Computed values

When Cl bound to the C vacancy in tantalum hemicarbide [P-3m1, #164] is calculated with r²SCAN+rVV10 on rescaled r²SCAN geometries (remark: not checked against measurements; the lowest interstitial has a host atom off its site, which may take a high barrier to reach; in the undisturbed crystal it would dissolve less, bind to vacancies more strongly and perhaps move faster), the log10 of the vacancies per host atom needed to trap half of the Cl (100 °C) is -48.6, the log10 of the vacancies per host atom needed to trap half of the Cl (400 °C) is -26.6 and the log10 of the vacancies per host atom needed to trap half of the Cl (800 °C) is -16.4.

We ran RPBE on rescaled r²SCAN geometries on Cl bound to the C vacancy in hafnium carbide [Fm-3m, #225] (remark: not checked against measurements) and found that its log10 of the vacancies per host atom needed to trap half of the Cl (100 °C) is -63.9, its log10 of the vacancies per host atom needed to trap half of the Cl (400 °C) is -34.8 and its log10 of the vacancies per host atom needed to trap half of the Cl (800 °C) is -21.3.

We ran RPBE on rescaled r²SCAN geometries on Cl bound to the Si vacancy in trinickel silicide [Pm-3m, #221] (remark: not checked against measurements; the small cell strains the interstitial, raising its energy) and found that its log10 of the vacancies per host atom needed to trap half of the Cl (100 °C) is -67.4, its log10 of the vacancies per host atom needed to trap half of the Cl (400 °C) is -37.4 and its log10 of the vacancies per host atom needed to trap half of the Cl (800 °C) is -23.5.